crystal, symmetry, system, functional, remark, result
CdPbHg2Zn2S6, "P1, #1", -, GLLB-SC, -, computed electronic band gap 1.53 eV
ordered PtS0.25Se1.25Te0.5, "Pm, #6", "neutral Pt vacancy (next to 1 S, 3 Se and 2 Te), cell size N_atoms = 24", rev-vdW-DF2, -, DOS within ~0.4 eV of EF 0.384 states/eV per atom
Sc2Pd3Sn2, "R3m, #160", -, SOGGA, -, DOS within ~0.2 eV of EF 0.670 states/eV per atom
ScPd6Sb, "P4/mmm, #123", "Ge replacing Sb, substitution level 1/4", GGA-PBEsol, -, DOS within ~0.4 eV of EF 0.435 states/eV per atom
MnSi2 (manganese disilicide), "I4/mmm, #139", "(001) surface plane, 14.6 Å thick layer", HISS, -, computed electronic band gap 0.00 eV
ordered HfS1.25Se0.25Te0.5, "Pm, #6", "2D form, 1 monolayer", HSE06+D3, -, E_vac − E_CBM 4.74 eV
PbSn3Te3Se, "Amm2, #38", -, HSE, doubtful: it includes the strain energy of another functional's geometry, formation energy referenced to the Cmmm phases of PbSn3Te4 and PbSn3Se4 9.702 meV per atom
NiB, Pnma, "(010) surface, 8.9 Å film", r²SCAN, -, specific surface energy 2.64 J/m^2
coesite (SiO2), C2/c, "Yb substituting for Si (site 1 of 2), 1 in 8", GGA-PBEsol, -, net μ_spin per cell 2 μB; largest on-site spin moment 0.935 μB
GaB2P2Sb, "P3m1, #156", "Si replacing P (next to 3 B and 1 Ga), substitution level 1/8", SCAN, doubtful: it includes the strain energy of another functional's geometry, substitutional energy 0.28 eV
Ni2Ge3O8(110) slab, "C2/m, #12", 14.6 Å thick layer, vdW-DF2, -, net spin moment 0.31 μB/atom
TaNi4Ga(010) slab, "C2/m, #12", 11.7 Å thick layer, GGA-PBEsol, -, specific surface energy 2.67 J/m^2
MgSn2, "R32, #155", -, MS-PBEl, doubtful, DOS within ~0.4 eV of EF 0.426 states/eV per atom
fluorite-type PtSn2(110) slab, "Fm-3m, #225", 6.8 Å thick layer, DFT-LDA, doubtful: it includes the strain energy of another functional's geometry, specific surface energy 0.89 J/m^2
Fe6Co5Ni(10-10) slab, "P-3m1, #164", 6.9 Å thick layer, r²SCAN, -, net spin moment 2.35 μB/atom
ordered Ba0.8Ca0.2Te, -, "thin film exposing the (11-20) face, approximately 10 Å thick, {110} in cubic notation, with lead replacing the outermost barium", MS-PBEl, -, E_vac − E_CBM 4.08 eV
In5Ga2AsSb6, Cm, "neutral Ga vacancy (next to 1 As and 3 Sb), 42-atom cell", GAM, doubtful, net μ_spin per cell 0.973 μB
YRhAu2, I-4m2, "neutral Xe interstitial, 32-atom cell, from the pure elements", r2SCAN+D3(BJ), doubtful: it includes the strain energy of another functional's geometry, E_f 7.32 eV
ordered Sn0.5Ge0.5Se0.5Te0.5, "R3m, #160", -, SevenNet-l3i5 (machine-learned potential), -, G_VRH 14.58 GPa; Young's modulus E in the Hill approximation 38.19 GPa; elastic stiffness c11 67.98 GPa; elastic stiffness c12 23.97 GPa; elastic stiffness c13 25.20 GPa; elastic stiffness c33 34.45 GPa
ZrTe2 (zirconium(IV) telluride), "R-3m, #166", "2D form, 2-layer slab", r2SCAN+D3(BJ)-ATM+SOC, -, computed electronic band gap 0.00 eV
ZrTi2O6, C2, "neutral Zr vacancy, 36-atom cell", GGA-PBEsol, -, mean outward relaxation of the nearest neighbours around the defect -0.120 Å; maximum displacement of a host atom from its unrelaxed position 1.334 Å
Ru4Pt3, "I4/mmm, #139", "neutral Ru vacancy (site 2 of 2), cell size N_atoms = 35", r²SCAN, -, mean outward relaxation of the nearest neighbours around the defect -0.034 Å; maximum displacement of a host atom from its unrelaxed position 0.076 Å
Sr4Cu3Ga, Pmm2, "neutral Sr vacancy (next to 7 Cu and 6 Sr), 32-atom cell, from the pure elements", vdW-DF3-opt1, doubtful: it includes the strain energy of another functional's geometry, E_f 1.86 eV
TiW8, I4/mmm, -, PET-OMAD-S (machine-learned potential), -, bulk elastic modulus 267 GPa